Simulation summary

crystal  space group  system  lab value  theory  remark  result
Ge5Si10C  P3m1, No. 156  -1% biaxial strain parallel to (0001)  -  DFT-r2SCAN  -  volume 19.4 A^3/atom
aluminum indium gallium nitride (AlIn2Ga2N5)  Immm, No. 71  -  -  DFT-HSE06  -  calculated band-gap energy 1.96 eV
TaSe5  Cmcm  at 4.5 GPa  -  HSE06+D3(BJ)  -  DOS near EF (about ±0.4 eV) 0.223 states/eV per atom
Cd3Mg3Se2Te4  Cm, No. 8  -  -  DFT-PBEsol  -  volume 31.4 A^3/atom
Co3AgSn3 intermetallic  Cm, No. 8  -  -  BEEF-vdW  -  calculated band-gap energy 0.00 eV
GaB3N3As  P3m1, No. 156  -  -  DFT-r2SCAN  -  volume 9.2 A^3/atom
LiAlS2  R3m  -  -  DFT-HSE06  -  volume 17.1 A^3/atom
zirconium niobium silicide (Zr5NbSi4)  P4/m, No. 83  -  -  PET-OMAD-S (machine-learned potential)  -  volume 17.8 A^3/atom
tantalum tin sulfide (TaSn2S6)  R-3, No. 148  -  -  r²SCAN+rVV10+SOC  -  DOS near EF (about ±0.2 eV) 0.222 states/eV per atom
scandium titanium nitride (Sc2Ti3N4)  P-3m1, No. 164  -  -  DFT-r2SCAN  -  volume 11.3 A^3/atom
mercury fluoride (HgF)  I4/mmm, No. 139  -  -  vdW-DF-cx  -  frequency of the lowest Γ-point optical mode (negative values denote imaginary frequencies) 43.16 cm^-1
CoPt3Pd4  C2/m  on the lattice of CoPt3Ni4  -  DFT-HSE06  -  calculated band-gap energy 0.00 eV
Ag5Au2 intermetallic  C2/m, No. 12  -  -  DFT-r2SCAN  -  DOS near EF (about ±0.2 eV) 0.261 states/eV per atom
ZrTaNbReS8  Cm, No. 8  -  -  r²SCAN+D3(BJ)  -  volume 19.5 A^3/atom
cobalt rhodium chloride (CoRhCl6)  R-3, No. 148  under 12 GPa pressure  -  revTPSS  -  magnetization M 0.00 μ_B/atom
PtPd2Ga  Fmmm  -  -  DFT-PBEsol  -  volume 14.6 A^3/atom
Ti5Mn3  P4/mmm  on the lattice of Zr5Mn3  -  DFT-r2SCAN  doubtful  DOS near EF (about ±0.2 eV) 1.065 states/eV per atom; spin polarization near the Fermi level -53.82 %; largest local spin magnetic moment μ_spin 2.703 Bohr magnetons
Co2Pd2Si  Cmmm  -  -  PBEsol+SOC  -  magnetization M 0.56 μ_B/atom
Nb2MnAu9 intermetallic  P4/mmm, No. 123  -  -  PET-OMat-S (machine-learned potential)  -  volume 18.0 A^3/atom
Ir2Ni intermetallic  P-3m1, No. 164  -1.5% biaxial strain parallel to (11-20)  -  HSE12s  -  calculated band-gap energy 0.00 eV
titanium molybdenum tantalum carbide (TiMoTaC3)  P3m1, No. 156  uniaxial strain ∥ [0001]: -1%  -  DFT-r2SCAN  -  avg. transverse strain εT 0.263 %
Li2PbSnS2Se2  P2  -1.5% biaxial strain in the (001) plane  -  DFT-HSE06  -  calculated band-gap energy 2.56 eV
iron aluminum germanide (Fe6AlGe)  P-6m2, No. 187  spin polarization neglected  -  optB88-vdW  doubtful: it includes the strain energy of another functional's geometry  energy relative to the ferromagnetically initialized state 310.9 meV per Fe atom
La12Sn3Al intermetallic  P4/mmm, No. 123  -  -  HSE12+SOC  -  calculated band-gap energy 0.00 eV
α-SnO  P4/nmm, No. 129  uniaxial strain ∥ [110]: +1.2%  unstrained SnO (P4/nmm): smallest direct gap = 2.27 eV  rSCAN  -  calculated minimum direct band gap 2.189 eV
Ag2CdGeS4  I-42m, No. 121  -  Ag2CdGeS4 (orthorhombic): band gap = 2.32 eV  B1WC  -  calculated band-gap energy 1.46 eV
FeIrMnGa intermetallic  F-43m, No. 216  -  -  optB88-vdW  doubtful: it includes the strain energy of another functional's geometry  formation energy -0.15 eV atom⁻¹
Sn4Ge10SiC  P1, No. 1  -1.5% biaxial strain parallel to (001)  -  DFT-r2SCAN  -  cell parameter a 6.887 Å; length of lattice vector b 8.027 Å; cell length c 8.187 Å; crystallographic density Dx 5.527 g/cc; average nearest-neighbour interatomic distance 2.342 Å; minimum first-shell distance around C 2.034 Å
lithium lead oxide (Li2PbO3)  Cmc21, No. 36  -  -  MACE-MPA-0 (machine-learned potential)  -  formation energy -1.54 eV atom⁻¹
coesite (SiO2)  C2/c, No. 15  +1% biaxial strain parallel to (100)  -  non-SCC DFTB (tight binding)  -  strain energy per atom 1.306 meV/atom; direction-averaged in-plane stress σip (positive for tension) 1.971 GPa
SrCa3Ir2Ag2N2  Pmma, No. 51  -  -  PET-MAD-S 1.6 (machine-learned potential)  -  Voigt–Reuss–Hill shear modulus 36.50 GPa; Hill Young's modulus EH 94.24 GPa; highest Gamma-point phonon wavenumber of the calculated cell 808.5 cm^-1; total-energy difference E − E(ordered Fmmm) -3.836 meV/atom; Voigt-Reuss-Hill Poisson ratio ν_VRH 0.291; polycrystalline longitudinal elastic wave velocity vl 4.275 km s⁻¹
Be5Fe intermetallic  F-43m, No. 216  uniaxial strain ∥ [001]: +1.5%  -  PET-OMat-S (machine-learned potential)  -  volume 8.3 A^3/atom